tetragonal intermetallic Ta3W2Co [No. 123], keeping the Ta3W2Mo lattice | DFT (PBEsol) (remark: without LO-TO splitting) | highest zone-center phonon: 193 cm-1
tetragonal intermetallic Sc3Ag2Zn [No. 123] | hybrid DFT (HSE06) | density of states within about 0.2 eV of the Fermi level: 0.520 states/eV per atom | shear modulus (Hill average): 40.56 GPa | Young's modulus (Hill average): 104.5 GPa | elastic constant C11: 116.8 GPa | elastic constant C12: 64.12 GPa | elastic constant C13: 68.05 GPa
cubic CdHe2HfF6 [No. 225] | hybrid DFT (HSE06) (remark: without LO-TO splitting) | highest zone-center phonon: 646 cm-1
AuGeSiP3 [Cm] | DFT (PBEsol) (remark: doubtful; metallic, and in good metals electrons carry most of the heat; the lattice part leaves out scattering by electrons, so may be too high) | mean lattice thermal conductivity at 300 K: 6.606 W/(m K) | mean lattice thermal conductivity at 300 K with a single isotope of each element: 6.702 W/(m K)